When NaC₄ (Immm) is calculated with r2SCAN meta-GGA, the incompressibility is 71 GPa.

When Ni2MnS3 (R-3c) is calculated with r2SCAN with the gap of HSE06, with independent particles, the 193 nm k value of the film is 1.35 and the thin-film refractive index (n) at λ = 193 nm is 2.37.

We ran phonons alone in r2SCAN, at 300 K on MgAgAl (Cmcm) and found that its mean free path of conduction electrons at room temperature with the r2SCAN meta-GGA is 15.2 nm.

When BaAuTiTaO6 (F-43m) is calculated with HSE06 hybrid DFT, the volume per atom is 12.5 A^3/atom.